Calculated properties

Formula & Symmetry & System & Functional & Result \\
\hline
NaAuO2 & C2/m & - & MACE-MPA-0 (machine-learned potential) & lowest zone-centre optic mode frequency (negative when imaginary) 86.23 1/cm \\
ordered In$_{1.5}$Al$_{0.5}$NSb & Cmm2, no. 35 & at a pressure of 2 GPa & DFT-PBE & volume per atom 22 Å³/atom \\
NbWS$_4$ & - & freestanding sheet & DFT-PBE & lowest zone-centre optic mode frequency (negative when imaginary) 129.8 1/cm \\
Cs$_2$Se$_5$ & P2$_1$2$_1$2$_1$, no. 19 & - & DFT-PBE & unit-cell parameter a 7.165 Å; cell length b 7.427 Å; c-axis length 21.13 Å; mass per unit volume 3.903 g/cm3; average nearest-neighbor distance 2.744 Å \\